Computed values

Task: estimate the a mean-field microkinetic model on RPBE//rev-vdW-DF2 (worse than guessing on published processes) result for the Ru(C6H6)(TMM)/H2 process for thermal ALD of Ru on Ru(0001) (doses: 10 Pa for 2 s then 100 Pa for 10 s, with 5 s purges, tmm: trimethylenemethane) (remark: this model missed its lab check; the model has no sink for the precursor's carbon, so any that stays limits growth; no growth of Ru; that may be false, as this functional puts deposition too far uphill).
Answer: net Ru atom uptake per ALD cycle at 100 °C 0.00 atoms/nm², net Ru atom uptake per ALD cycle at 200 °C 0.00 atoms/nm², net Ru atom uptake per ALD cycle at 300 °C 0.00 atoms/nm² and net Ru atom uptake per ALD cycle at 400 °C 0.00 atoms/nm²